According to r²SCAN on HSE06 geometries, Fe on Ga's site next to Zn on Ga's site in β-Ga2O3 [C2/m] (charge +1, spin 3/2, on the Ga site with 4 O at a mean 1.84 Å and the Ga site with 6 O at a mean 2.00 Å, about C1 symmetry, nucleus: Ga with 6 O at 1.91 to 2.16 Å, 3.09 Å from the atom with the most spin) (remark: the ground state is unsure; the sign means little, as η is near 1) has a quadrupole coupling eQVzz/h of ⁶⁹Ga of 19.9 MHz.
At the r²SCAN+rVV10//rev-vdW-DF2 level, CH3C(CH3)NCHCHN adsorbed on Al-terminated NiAl(100) (remark: the same calculation in rev-vdW-DF2 missed its lab check) shows a formation energy (against CH4(g), NH3(g) and H2(g)) of 3.78 eV.
At the r²SCAN+rVV10 + transition-state theory with a kT/h prefactor level, a near-interface Si dangling bond with Si-Ge, Si-O and Si-Si back bonds in the stack of SiO2 on Si0.5Ge0.5(001) biaxially strained to match Si (0.7 Å into the Si0.5Ge0.5 from interface 2, total charge 0, reaction: Si• + H2O → Si-OH + H) (remark: one path at one site in one model; the released atom ends up bonded, not free; the bonds that change differ from those named; only one step of a longer route, starting from an intermediate; not checked against measurements) shows a log10 of the zero-point-corrected reverse rate per second (at 125 °C) of 3.5 and a log10 of the zero-point-corrected reverse rate per second (at 400 °C) of 7.5.
At the r²SCAN+rVV10 on rev-vdW-DF2 geometries level, an ordered monolayer of the phosphonic acid C6H2F5O3P (R-PO(OH)2 → RPO3H* + ½ H2, R = pentafluorophenyl) on pristine (0001) facet of Ru (surface density 2.65 molecules per nm², 1 in each cell) (remark: this kind of calculation missed its lab check; such changes were mostly too negative) shows a change in work function on coating of -0.80 eV.
At the PBEsol at r²SCAN's lattice level, the complex formed by a F interstitial and a Sb dopant on a Si site in zinc-blende SiGe [No. 216] (alloy with long-range order, defect charge 0, defect symmetry Cs) (remark: the defect has a further local mode, which wasn't calculated) shows a bond length F-Si (at the defect, 64-site cell, one k-point) of 1.840 Å.
According to LAK on r²SCAN geometries, a Zn atom (bonded to 5 O; 2.83 Å from the defect) at interstitial H (charge +1; as a hydroxyl; nearest metals Zn at 2.4 Å, In at 2.5 Å, In at 2.6 Å, In at 2.7 Å and Zn at 2.8 Å) in amorphous In-Zn oxide (In:Zn = 2:1) (remark: such values missed their lab check; a learned potential made the glass) has a quadrupole coupling C_Q of ⁶⁷Zn of -11.9 MHz.
According to r2SCAN, Ba,W-codoped polar orthorhombic Hf0.5Zr0.5O2 (Pca2₁) with 6.25% Ba and 6.25% W on the cation sites (σ = 0, Hf14Zr14Ba2W2O64 SQS (one configuration), homogeneous P reversal through Pbcm, O anions traversing the metal planes) (remark: the same calculation in r2SCAN+rVV10 missed its lab check; real films switch at far lower fields) has an intrinsic coercive field from the path's steepest slope (forward) of 16.2 MV/cm and an intrinsic coercive field from the path's steepest slope (backward) of 12.2 MV/cm.
At the HSE06 level, S on O's site next to interstitial F in monoclinic HfO2 [P21/c] (charge 0, spin 1/2, on the O site with 3 Hf at a mean 2.08 Å, about C1 symmetry, nucleus: O with 4 Hf at 2.16 to 2.31 Å, 2.94 Å from the atom with the most spin) (remark: this charge is never the stable one; the sign means little, as η is near 1) shows a quadrupole coupling eQVzz/h of ¹⁷O of 0.70 MHz and a field-gradient asymmetry η of 0.93.
According to r²SCAN+rVV10, a bilayer of GaSe-type Ga2SSe (S-Ga-Ga-Se from the bottom) on GaS in AbbA AccA stacking (site letters run upward, cations lowercase and anions uppercase, layers constrained to equal in-plane lattice constants) (remark: not checked against measurements) has an energy relative to AbbA BaaB stacking of 66.24 meV per unit cell, an interlayer spacing between the facing atomic planes of 3.824 Å and an electrostatic potential step (vacuum above minus below) of 215.0 mV.
At the binary-encounter-Bethe (BEB) theory on Hartree-Fock orbitals with an ωB97M-V threshold level, gaseous SiH3(OEt) (name: ethoxysilane) (remark: this method missed its lab check) shows a peak total electron-impact ionization cross section of 10.7 Å².
According to HSE06, a Ga dopant on a Pb site in galena (PbS) (remark: spin-orbit coupling matters here, and is left out; a charge may not be stable; this method missed its lab check) has a transition level above valence band (+1/-1) of 0.71 eV and a transition level below conduction band (+1/-1) of 0.09 eV.
According to DLPNO-CCSD(T)/CBS//B3LYP-D4 plus ωB97M-V/SMD solvation, the breaking of the Si-C bond by H2O attack on SiF3-CH3 (a molecular model of low-k organosilicate) in aqueous media (1 extra explicit H2O, pure water, associative mechanism) (remark: this method missed its lab check) has a Gibbs energy of the intermediate relative to the separated reactants (adduct, 25 °C) of 37.7 kJ/mol and a Gibbs energy of the second transition state relative to the separated reactants (Si-C breaks and 2 H transfers, 25 °C) of 178.6 kJ/mol.